Simulation summary

According to AM05, hexagonal Ga1 La1 Ni1 (P6̄m2) has a formation energy per atom of -0.45 eV atom⁻¹.
According to r²SCAN, half-Heusler TiPtGe ((001) plane strained biaxially by -1.6%) has a strain-induced change in total energy of 5.803 meV atom⁻¹ and an average of the two in-plane principal stresses (tension taken as positive) of -3.202 GPa.
According to r2SCAN+D3(BJ)-ATM, triclinic Mg4 S3 Te3 Zn2 (P1) has a conduction-band effective mass of 0.22 m_0.
At the r²SCAN level, VSnPtSe6 (Cm) shows a magnetic moment of 0.15 μB/atom.
At the r²SCAN level, rhombohedral Cd3 Mg2 S5 (R3̄m) ((101̄0) plane strained biaxially by -1%) shows a lattice parameter along the a axis of 3.801 Å, a c-axis lattice parameter of 46.01 Å, a density of 4.767 g/cm³, a mean nearest-neighbor separation of 2.644 Å, a shortest bond length from Mg to its first coordination sphere of 2.610 Å and a maximum first-shell Mg–neighbour separation r_max of 2.639 Å.
According to HSE12s, rhombohedral Al1 B1 Ga2 P4 (R3m) ((112̄0) plane strained biaxially by -2.25%) has a computed minimum direct band gap of 1.505 eV.
According to rev-vdW-DF2, triclinic Ga2 S1 Se1 Te2 Zn1 (P1) ((100) plane strained biaxially by +1.6%) has a computed band gap Eg of 0.72 eV.
At the GGA-PBEsol level, hexagonal Ni1 P1 Zr1 (P6̄m2) shows an elastic tensor component C13 of 116.2 GPa, an elastic tensor component C33 of 244.6 GPa, an elastic tensor component C44 of 115.0 GPa, a direction-averaged ωp of 4.436 eV, a Drude ħω_p (ab-plane component) of 4.343 eV and an ωp ∥ c of 4.617 eV.